First-principles data

We ran HSE06@PBE on Zn3SSeTe (P3m1) and found that its calculated maximum gap around the Fermi energy is 1.256 eV and its calculated E_LUMO − E_HOMO is 1.256 eV. When a substitutional O impurity in a sheet of C (1 out of 32) is calculated with HSE06 (remark: doubtful), the calculated maximum gap around the Fermi energy is 0.809 eV. When Si2GeN4 (Imma, No. 74) is calculated with r2SCANh, the calculated maximum gap around the Fermi energy is 3.038 eV and the calculated E_LUMO − E_HOMO is 3.038 eV. When a neutral N vacancy (next to 4 Al and 2 Sc) in ScAlN2 (P4/mmm) (64-atom cell) is calculated with LDA, the calculated maximum gap around the Fermi energy is 0.281 eV and the calculated E_LUMO − E_HOMO is 0.000 eV. We ran HSE06 on InGaAlN3 (P3m1) and found that its calculated maximum gap around the Fermi energy is 1.915 eV and its calculated E_LUMO − E_HOMO is 1.915 eV. We ran LAK on neutral H at an interstitial site in SiGe (P1, No. 1) (32 atoms/cell) and found that its calculated maximum gap around the Fermi energy is 0.734 eV and its calculated E_LUMO − E_HOMO is 0.000 eV. As measured, Si0.5Ge0.5 (alloy, amorphous) has an optical gap of 1.45 eV (film, hydrogenated a-Si,Ge:H, about 50 at.% Ge, glow discharge, Tauc plot). We ran r2SCAN0 on Mg4Zn2O5Cl (P3m1, No. 156) (long dopant–dopant distance) (remark: doubtful) and found that its calculated maximum gap around the Fermi energy is 2.959 eV. We ran r2SCAN+D3(BJ)-ATM on B3 BeS and found that its calculated maximum gap around the Fermi energy is 3.564 eV and its calculated E_LUMO − E_HOMO is 3.564 eV. In experiments on it, the band gap is 5.5 eV.